| Formula | Symmetry | System | Theory | Remark | Result |
|---|---|---|---|---|---|
| Cu5 Ta3 | P-6m2 | - | SevenNet-0 (machine-learned potential) | without LO-TO splitting | highest optical phonon frequency at Γ 272 cm-1 |
| Ba2 O6 Sn1 Zr1 | Fm-3m | +1.5% uniaxial strain parallel to [111] | PET-OMAD-S (machine-learned potential) | - | cell volume per atom 14 Å³/atom |
| Mn1 Pt1 Te2 | P-3m1 | +1.5% uniaxial strain parallel to [11-20] | PBE | - | mean lateral strain ε_lat -0.581 % |
| Ge1 O4 Si1 | P21 | (100)-plane biaxial strain: -3.6%, cell clamped out of plane | PBE | doubtful | ⟨dNN⟩ 1.685 Å; shortest bond length from Ge to its first coordination sphere 1.767 Å; longest center-to-vertex distance in the Ge coordination polyhedron 1.780 Å |